Meep, on r²SCAN+rVV10 run on Sc3Sb2Te (space group Immm) finished: wire-grid extinction ratio at 365 nm = 27.9 dB, wire-grid transmittance at 365 nm = 65 %
Meep, on r²SCAN+rVV10 with the gap of HSE06 run on zinc-blende GaSb (space group F-43m) finished: wire-grid extinction ratio at 365 nm = 36.4 dB, wire-grid transmittance at 365 nm = 60 %
Meep, on r²SCAN run on Sc6As5Te (space group C2/m) finished: wire-grid extinction ratio at 365 nm = 29.7 dB, wire-grid transmittance at 365 nm = 65 %
Meep, on r²SCAN run on TaCuAl (space group Amm2) finished: wire-grid extinction ratio at 365 nm = 26.2 dB, wire-grid transmittance at 365 nm = 65 %
Meep, on r²SCAN run on Tb3ThN4 (space group Cmmm) finished: wire-grid extinction ratio at 365 nm = 10.3 dB, wire-grid transmittance at 365 nm = 76 %
Meep, on r²SCAN run on dipalladium silicide (space group P-62m) finished: wire-grid extinction ratio at 365 nm = 25.7 dB, wire-grid transmittance at 365 nm = 66 %
Meep, on r²SCAN run on Ti2GeN (space group P6_3/mmc) finished: wire-grid extinction ratio at 365 nm = 27.0 dB, wire-grid transmittance at 365 nm = 65 %
Meep, on r²SCAN+U run on VSbO5 (space group C2/c), gap: own, wavelength: 365, period: 100, width: 30, height: 150 finished: wire-grid extinction ratio at 365 nm = 4.0 dB, wire-grid transmittance at 365 nm = 89 %
Meep, on r²SCAN run on Y4Ag3In (space group R-3m) finished: wire-grid extinction ratio at 365 nm = 22.7 dB, wire-grid transmittance at 365 nm = 65 %
Meep, on r²SCAN run on Tm4CuAg3Hg2 (space group Amm2) finished: wire-grid extinction ratio at 365 nm = 23.3 dB, wire-grid transmittance at 365 nm = 65 %
Meep, on r²SCAN run on Sc3SiC (space group P4/mbm) finished: wire-grid extinction ratio at 365 nm = 37.7 dB, wire-grid transmittance at 365 nm = 63 %
Meep, on r²SCAN run on Fe7Ni5 (space group P4/mmm) finished: wire-grid extinction ratio at 365 nm = 30.3 dB, wire-grid transmittance at 365 nm = 68 %
Meep, on r²SCAN run on η-Zr4Pd2O finished: wire-grid extinction ratio at 365 nm = 32.5 dB, wire-grid transmittance at 365 nm = 65 %
Meep, on r²SCAN with the gap of HSE06 run on SrVO2(PO4) (space group P21/c) finished: wire-grid extinction ratio at 365 nm = 0.0 dB, wire-grid transmittance at 365 nm = 96 %
Meep, on r²SCAN run on LuIn2Sn (space group P4/mmm) finished: wire-grid extinction ratio at 365 nm = 26.6 dB, wire-grid transmittance at 365 nm = 70 %
an index that was given by hand run on Rh3HgPbS2 (space group R-3m), gap: HSE06, wavelength: 365, period: 100, width: 30, height: 150 (remark: with an index that was given by hand) finished: wire-grid extinction ratio at 365 nm = 25.8 dB, wire-grid transmittance at 365 nm = 66 %, film's refractive index n at 365 nm = 2.14, film's extinction coefficient k at 365 nm = 2.57